At the GGA-PBEsol level, Na7LiO8 (space group C2/m) shows an average bond length from Li to its 6 closest atoms of 2.406 Å and an average bond length from Na to its 6 closest atoms of 2.358 Å.
According to N12, ordered Si$_{0.25}$Ge$_{0.75}$C (space group Amm2) has an electron band mass of 0.35 m_e.
At the MACE-MPA-0 (machine-learned potential) level, Bi$_2$InS$_4$I (space group C2/m) shows a lowest optical phonon frequency at Γ (imaginary shown as negative) of 35.46 cm^-1.
According to GGA-PBEsol, Al incorporated on the In sublattice in Hf$_3$InN$_2$ (space group P6$_3$/mmc) (on 1 of 6 sublattice sites) has an energy of substitution of -0.14 eV.
At the HSE06 hybrid DFT level, La substituting for Y (site 3 of 3) in Mg4Y5Ag (space group P4/mmm) (1 in 20) (remark: doubtful: it includes the strain energy of another functional's geometry) shows an energy of substitution of 0.10 eV.
According to PET-OMat-S (machine-learned potential), the Mg$_3$La$_3$IrPd$_2$ (10-10) surface (space group P-62m) (6.5 Å slab) has a surface energy γ of 0.83 J/m².
At the r2SCAN+SOC level, Nb4FeP (space group P4/mcc) shows a DOS near E$_F$ (about ±0.4 eV) of 0.880 states/eV per atom.
According to HSE06 hybrid DFT, a neutral Cu-on-Au antisite in Cs$_4$AuCuAs$_2$ (space group C2/m) (supercell of 32 atoms) has a computed max. energy gap near E$_F$ of 1.596 eV and a computed gap between the highest occupied and lowest unoccupied levels of 1.596 eV.